Simulation summary

| formula | symmetry | functional | result |
|---|---|---|---|
| HfPt8 | I4/mmm | r²SCAN | bulk resistivity times mean free path along the axis where the product is largest 8.18 ×10⁻¹⁶ Ω m² |
| LaAu₂Al₄ | Pnma | r²SCAN | bulk resistivity times mean free path along the axis where the product is largest 64.3 ×10⁻¹⁶ Ω m² |
| MgCo₂Ga | P4/mmm | r²SCAN | bulk resistivity times mean free path along the axis where the product is largest 14.3 ×10⁻¹⁶ Ω m² |
| Ca₂IrCu₂ | C2/c | r²SCAN | bulk resistivity times mean free path along the axis where the product is largest 28.5 ×10⁻¹⁶ Ω m² |
| MgTi₄S₈ | C2/m | r²SCAN | bulk resistivity times mean free path along the axis where the product is largest 214 ×10⁻¹⁶ Ω m² |
| ScRh₆Ga₅ | Cmmm | r²SCAN | bulk resistivity times mean free path along the axis where the product is largest 21.9 ×10⁻¹⁶ Ω m² |
| DyZn₃ | Pnma | r²SCAN | bulk resistivity times mean free path along the axis where the product is largest 24.3 ×10⁻¹⁶ Ω m² |
| TiVAl₆ | P4/mmm | r²SCAN | bulk resistivity times mean free path along the axis where the product is largest 15.6 ×10⁻¹⁶ Ω m²; current spin polarisation P -25 % |
| Nd2Co2Al | Immm | r²SCAN | bulk resistivity times mean free path along the axis where the product is largest 29.3 ×10⁻¹⁶ Ω m²; current spin polarisation P 35 % |
| ZnAu2GeTe4 | I-42m | r²SCAN+rVV10 | bulk resistivity times mean free path along the axis where the product is largest 147 ×10⁻¹⁶ Ω m² |
| Ba₃ZnGa₄ | Pmmn | r²SCAN | bulk resistivity times mean free path along the axis where the product is largest 108 ×10⁻¹⁶ Ω m² |
| Ir₃PtGa₄ | P4/mmm | r²SCAN | bulk resistivity times mean free path along the axis where the product is largest 15.5 ×10⁻¹⁶ Ω m² |
| CaMgPd₂Ga₂ | P-3m1 | r²SCAN | bulk resistivity times mean free path along the axis where the product is largest 21.3 ×10⁻¹⁶ Ω m² |
| PtCu5Zn4 | C2/m | r²SCAN | bulk resistivity times mean free path along the axis where the product is largest 10.1 ×10⁻¹⁶ Ω m² |
| Rh₃Te₂ | Cmcm | r²SCAN | bulk resistivity times mean free path along the axis where the product is largest 24.6 ×10⁻¹⁶ Ω m² |
| Ba2Mg6Si3 | P-62m | r²SCAN | bulk resistivity times mean free path along the axis where the product is largest 73.4 ×10⁻¹⁶ Ω m² |
| Pd₄Au₃Al₂ | C2/m | r²SCAN | bulk resistivity times mean free path along the axis where the product is largest 19.7 ×10⁻¹⁶ Ω m² |
| B19 ZrPd | - | r²SCAN | bulk resistivity times mean free path along the axis where the product is largest 10.8 ×10⁻¹⁶ Ω m² |
| Ba₂Ag₂In | C2/m | r²SCAN | bulk resistivity times mean free path along the axis where the product is largest 60.1 ×10⁻¹⁶ Ω m² |
| La₃YS₄ | C2/m | r²SCAN | bulk resistivity times mean free path along the axis where the product is largest 14.3 ×10⁻¹⁶ Ω m² |
| YSc₃Pd₄ | P4/mmm | r²SCAN | bulk resistivity times mean free path along the axis where the product is largest 9.07 ×10⁻¹⁶ Ω m² |
| Ca2RhCu3 | R-3m | r²SCAN | bulk resistivity times mean free path along the axis where the product is largest 18.4 ×10⁻¹⁶ Ω m² |
| Sr₈Rh₃Ag₂ | Cmmm | r²SCAN | bulk resistivity times mean free path along the axis where the product is largest 64.7 ×10⁻¹⁶ Ω m² |
| TiPd₄Zn₃ | I4/mmm | r²SCAN | bulk resistivity times mean free path along the axis where the product is largest 45.7 ×10⁻¹⁶ Ω m² |
| Zn₂InGa₂ | P4/mbm | r²SCAN | bulk resistivity times mean free path along the axis where the product is largest 7.48 ×10⁻¹⁶ Ω m² |
| Sr₃Pt₄In₇ | C2/m | r²SCAN | bulk resistivity times mean free path along the axis where the product is largest 34.5 ×10⁻¹⁶ Ω m² |
| Y₆RhZn₅ | Cmmm | r²SCAN | bulk resistivity times mean free path along the axis where the product is largest 22.2 ×10⁻¹⁶ Ω m² |
| Sr3LaRh8 | R3m | r²SCAN | bulk resistivity times mean free path along the axis where the product is largest 12.3 ×10⁻¹⁶ Ω m² |
| NbPdSi | P2₁/m | r²SCAN | bulk resistivity times mean free path along the axis where the product is largest 38.5 ×10⁻¹⁶ Ω m² |
| UNiGa₅ | P4/mmm | r²SCAN | bulk resistivity times mean free path along the axis where the product is largest 33.8 ×10⁻¹⁶ Ω m² |
| Ti₂MnPtC | P4/mmm | r²SCAN | bulk resistivity times mean free path along the axis where the product is largest 39.6 ×10⁻¹⁶ Ω m² |
| Fe5GaP | P4/mmm | r²SCAN | bulk resistivity times mean free path along the axis where the product is largest 31.8 ×10⁻¹⁶ Ω m² |